Simulation summary

a lone Mg adatom on H/Si(111) with every first-layer Si atom bearing one H was studied in HSE06//r2SCAN+rVV10 (remark: the same calculation in r2SCAN+rVV10 missed its lab check on barriers), where its activation energy for adatom hopping along the easiest direction equals 0.004 eV. The band of the symmetric C-H stretch of CH3 bonded to C (one mode per cell) at the reacting site before the step Et* + H* → C2H6 (earlier: C2H6 dissociates at a bond to H) on bare Ir(111) (1.0 nm² cell) was studied in rev-vdW-DF2, where its mean bond distance of the stretching bonds equals 1.107 Å. The etch step (*N)ZrF3 + HF(g) + H2O(g) → *NH + H2O(g) + ZrF4(g) (HF breaking the last Zr-N back bond, with H2O as the proton's relay; once the site has reacted with 2 HF; Zr in place of the reacting Si atom; the site also has a dative bond to *NH2) on β-Si3N4(0001) with surface group densities of 6.0 nm⁻² for NH2 and 6.0 nm⁻² for NH (1.50 nm² surface cell) was studied in rev-vdW-DF2//r2SCAN+rVV10 (remark: not checked against measurements), where its E(slab with both reactants co-adsorbed) − E(slab) − ΣE(isolated molecules) equals -1.47 eV, its E_rxn (non-interacting products minus non-interacting reactants) equals 0.17 eV, its energy of the adsorbed products relative to the separated reactants equals -1.99 eV and its total desorption energy of the two gaseous products equals 2.16 eV. Within r2SCAN molecular dynamics, the recoil ejection of HfS from the surface of monoclinic HfO2(-111), initially bare, with O replaced by S at 5.3 per nm² (19.02 eV recoil along the outward surface normal applied to HfS as a unit, bridging ligands included, 3 Hf-O, 2 Hf-S and 1 S-Hf surface bonds, Hf 1.44 Å beneath the topmost atom, 1.31 nm² supercell, T = 0 K, single MD trajectory) (remark: may be off, as the trajectory didn't conserve energy well) is found to have a net potential-energy increase ΔEp after 13.92 fs of 1.72 eV, a net potential-energy increase ΔEp after 25.35 fs of 3.31 eV, a net potential-energy increase ΔEp after 39.99 fs of 5.01 eV, a net potential-energy increase ΔEp after 56.08 fs of 6.78 eV, a net potential-energy increase ΔEp after 72.29 fs of 8.24 eV and a net potential-energy increase ΔEp after 90.06 fs of 9.61 eV. An O atom (bonded to 2 Ga and 2 Zn; 2.62 Å from the defect) at an O vacancy (charge +2; the missing O was bonded to 2 Ga and 1 Zn; nearest metals Ga at 1.6 Å, Ga at 2.0 Å, Zn at 2.0 Å, Zn at 3.0 Å and Zn at 3.4 Å) in amorphous oxide of Ga and Zn in the atomic ratio 1:1 was studied in LAK on r2SCAN geometries (remark: such values missed their lab check; a learned potential made the glass; includes a lasting rearrangement of the glass), where its C_Q(¹⁷O) equals -3.83 MHz. The band of the antisymmetric C-H stretch of CH3 bonded to C (4 modes per cell) at the reacting site after the step O-SiMe3* + AlMe2(OiPr) → O-AlMe(OiPr)* + SiMe4 (earlier: SiMe3(NMe2) binds at O-H and loses NMe2 as HNMe2) on Q³ α-cristobalite SiO2(101) surface (4.9 SiOH nm⁻²) (cell area 1.6 nm²) was studied in r2SCAN+rVV10 (remark: such values missed their lab check in r2SCAN+rVV10; the product may have lower forms), where its harmonic frequency ω of the band's lowest-frequency mode equals 3092 cm⁻¹ and its upper end of the band's harmonic frequency range equals 3102 cm⁻¹. the product complex of the gas-phase ligand exchange Pt(CH3)2(cod) + Al(C2H5)3 → Pt(C2H5)(CH3)(cod) + Al(C2H5)2(CH3) (singlet; cod: 1,5-cyclooctadiene) was studied in PBE0-D3(BJ)//ωB97X-D3(BJ) (remark: not checked against measurements), where its 298 K enthalpy referenced to the isolated reactants equals -58.2 kJ mol⁻¹. Within r2SCAN+rVV10, the reaction Ga(CH3)3(g) → Ga(CH3)2* + CH3* (dissociative adsorption; Ga(CH3)2 goes to the Ge atom and CH3 to the Sn atom) at neighbouring atoms of two dimers in one row (bare Ge and bare Sn) on Ge(001)-(2×1) with all other surface sites capped by H (2.56 nm² surface cell) (remark: this method missed its lab check on barriers; no saddle was found) is found to have an E_act, measured from the start of the reaction coordinate of 0.00 eV. A Ga atom (bonded to 4 O; 3.73 Å from the defect) at an O vacancy holding two H (charge 0; as two H on metals; the missing O was bonded to 2 Ga and 2 Zn; nearest metals Ga at 2.2 Å, Ga at 2.4 Å, Zn at 2.5 Å, Zn at 2.6 Å and Ga at 3.6 Å) in amorphous oxide of Ga and Zn in the atomic ratio 2:1 was studied in r2SCAN (remark: such values missed their lab check; a learned potential made the glass; the sign means little, as η is near 1), where its C_Q(⁷¹Ga) equals 18.3 MHz and its quadrupolar asymmetry parameter ηQ equals 0.96. Within HSE06 on r2SCAN+rVV10 geometries, Hf0.5Zr0.5O2:Y,Ta (6.25 and 6.25 cat%, respectively) in the monoclinic P21/c phase (in-plane cell vectors of the polar phase's (001) plane scaled by 0% biaxial strain, own orientation of lowest energy, one special quasi-random Hf14Zr14Y2Ta2O64 cell) (remark: not checked against measurements) is found to have a ΔE relative to the polar Pca2_1 film of -49.2 meV per formula unit. Within LAK on r2SCAN geometries, an In atom (bonded to 6 O; 2.77 Å from the defect) at an O vacancy holding two H (charge 0; as two H on metals; the missing O was bonded to 1 In and 2 Ga; nearest metals Ga at 2.0 Å, Ga at 2.2 Å, In at 2.3 Å, Ga at 2.8 Å and Ga at 3.5 Å) in amorphous In-Ga oxide (In:Ga = 1:2) (remark: such values missed their lab check, which had only other elements; a learned potential made the glass) is found to have a ¹¹⁵In quadrupolar coupling constant C_Q of -199 MHz. The point defect Rh_Sn in rutile SnO2 (charge +1, spin 1, about D2h symmetry, nucleus: O with 1 Rh at 1.96 Å and 2 Sn at 2.10 to 2.13 Å, 1.96 Å from the atom with the most spin, mean of 4 alike) was studied in r2SCAN on HSE06 geometries, where its Voronoi spin population of the atom equals 0.130 electrons. Within r2SCAN, Be migration by the vacancy mechanism in Mo3Si in Pm-3n (on Mo's site, paired with a vacancy of Mo) (remark: not checked against measurements) is found to have a vacancy–solute binding energy, positive for attraction of 0.06 eV. Within harmonic transition-state theory on r2SCAN+rVV10//rev-vdW-DF2, the step HCOOH* → HCO* + OH* on the (211) surface of rhodium precovered with 1.7 (EtCp) per nm² (surface cell area 1.78 nm²) (remark: the same calculation in rev-vdW-DF2 missed its lab check on clean surfaces' barriers; the slab's lower magnetic state isn't used) is found to have a log₁₀ of the forward rate constant kf (s⁻¹) at 200 °C of 6.5, a log₁₀ of the forward rate constant kf (s⁻¹) at 300 °C of 7.5, a log₁₀ of the forward rate constant kf (s⁻¹) at 400 °C of 8.2 and a log₁₀(k_−1/s⁻¹), reverse step, per site with θ = 1 for each reacting adsorbate, T = 300 °C of 1.3. Al(N(CH3)2)2Cp adsorbed on Al/Cu-terminated θ-CuAl2(101) was studied in detailed balance with unit sticking on r2SCAN+rVV10//rev-vdW-DF2 (remark: the same calculation in rev-vdW-DF2 missed its lab check on binding energies; the surface itself rearranges), where its desorption rate constant at 200 °C, log10(k/s⁻¹) equals -6.9, its desorption rate constant at 300 °C, log10(k/s⁻¹) equals -2.1 and its desorption rate constant at 400 °C, log10(k/s⁻¹) equals 1.2. Within HSE06 + transition-state theory with a kT/h prefactor, an unsaturated bond on a Ga atom bonded to three N atoms, close to the interface of SiO2 on the polar faces of Al0.25Ga0.75N (0.6 Å into the Al0.25Ga0.75N from interface 1, the metal face, (0001), of Al0.25Ga0.75N against SiO2, total charge 0, reaction: among the atoms of Ga-Cl + H2O, a step that breaks Al-Cl and forms Al-O) (remark: one path at one site in one model; a more direct path may be much lower; the reactants have a lower arrangement; not checked against measurements) is found to have a log10 of the forward rate in s⁻¹ at 125 °C of 8.9 and a log10 of the forward rate in s⁻¹ at 400 °C of 10.8. An O atom (bonded to 3 Ga; 3.54 Å from the defect) at an O vacancy with one H 3.0 Å away (charge -1; as H on metal; the missing O was bonded to 3 Ga; the metals nearest to the vacant site are Ga at 1.5 Å, Ga at 1.8 Å, Ga at 2.3 Å, Ga at 3.2 Å and Ga at 3.5 Å) in Ga2O3 in the amorphous state was studied in HSE06 on r2SCAN geometries (remark: such values missed their lab check; a learned potential made the glass; metals trap two of the electrons), where its C_Q(¹⁷O) equals 5.71 MHz. Within ωB97M-V/SMD//B3LYP-D4, the aqueous cleavage of the Si-P bond of SiH2(OH)-PH2 (a cluster model of phosphorus-doped silicon) by OH⁻ with N(CH3)4⁺ (3 additional explicit water molecules, 1 M preassociated etchant, associative pathway) (remark: this method missed its lab check) is found to have a ΔG of the reactant complex vs. separated reactants (25 °C) of -19.8 kJ mol⁻¹, a G(TS1) − G(separated reactants) for Si–O bond formation with H transfer at 25 °C of 33.5 kJ mol⁻¹, a G_rel of the 1st intermediate (adduct, T = 25 °C, referenced to separated reactants) of -5.4 kJ mol⁻¹, a relative Gibbs energy ΔG of INT2 (bond cleaved, incoming group bound to the central atom, 25 °C, separated reactants as zero) of -31.7 kJ mol⁻¹, a Gibbs free energy change at 25 °C from the isolated reactants to the third transition state (transfer of hydrogen) of -25.1 kJ mol⁻¹ and a free energy of the product complex with respect to the isolated reactants at 25 °C of -85.6 kJ mol⁻¹. A Ga atom (bonded to 4 O at 1.81 to 1.90 Å) (the lower in coupling of 2 such) in amorphous oxide with a metal composition of In:Ga:Zn = 1:4:1 (pristine, quenched model 5) was studied in LAK on r2SCAN geometries (remark: such values missed their lab check; a learned potential made the glass), where its C_Q(⁷¹Ga) equals 9.9 MHz. Within RPBE on r2SCAN geometries, migration of the Zn interstitial in ZrC in Fm-3m (remark: not checked against measurements) is found to have a migration barrier in all three dimensions of 1.42 eV and a dissolution energy of Zn at the rate-limiting saddle point (reference: bulk zinc) of 7.16 eV. An O atom (bonded to 2 Ga and 1 Zn at 1.80 to 2.13 Å) in amorphous oxide of Ga and Zn in the atomic ratio 5:1 (pristine, quenched model 4) was studied in r2SCAN with semicore states (remark: such values missed their lab check; a learned potential made the glass), where its C_Q(¹⁷O) equals 5.82 MHz. Within LAK on r2SCAN geometries, an H atom (neighbours Zn at 1.68 Å (which has 3 O), In at 1.98 Å (6 O); nearest O at 2.41 and 2.74 Å) at an O vacancy with one H 4.1 Å away (charge 0; as H on metal; the missing O was bonded to 2 In, 1 Ga and 1 Zn; the metals nearest to the vacant site are In at 1.9 Å, In at 2.1 Å, Zn at 2.2 Å, Ga at 3.3 Å and Ga at 3.4 Å) in InGaZnO4 in the amorphous state (remark: not checked against measurements; a learned potential made the glass; it may ionize in a larger cell; this form is never the stable one in HSE06) is found to have an isotropic hyperfine constant A_iso of ¹H of 12.5 MHz, a principal hyperfine parameter Aii of ¹H (smallest in magnitude) of 11.9 MHz, a ¹H hyperfine interaction along the principal axis of second-strongest coupling of 12.0 MHz and an A_max(¹H) (hyperfine principal value of largest magnitude) of 13.7 MHz. Within HSE06, the Be_Al-Zn_Al complex in AlN (charge -1, spin 1/2, about Cs symmetry, nucleus: N with 3 Al at 1.85 to 1.86 Å and 1 Zn at 1.96 Å, 3.32 Å from the atom with the most spin) is found to have a ¹⁴N isotropic hyperfine coupling constant of 1.30 MHz, an axial part b of the ¹⁴N hyperfine interaction (A∥ = a_iso + 2b) of 1.95 MHz, a ¹⁴N nuclear quadrupole coupling constant of 0.83 MHz, an electric field gradient asymmetry parameter of 0.38, a Voronoi spin population of the atom of 0.035 electrons and an integrated s spin density inside the atomic PAW sphere of 0.001 electrons. the reactant complex of the gas-phase ligand exchange AlHF2 + AlH3 → AlH2F + AlH2F (total electron spin 0) was studied in ωB97X-D3(BJ), where its ΔS with respect to the free reactants at 298 K and 1 bar equals -146.7 J/(mol K), its length of the additional Al–Al bond between the two reactants equals 2.55 Å, its Mayer bond index of the additional Al–Al bond between the reactant fragments equals 0.39, its d(H–Al) of the additional bond between the reactants equals 1.75 Å, its H-Al MBO (additional reactant–reactant bond) equals 0.46 and its Hirshfeld charge of the first reactant fragment equals -0.06 e.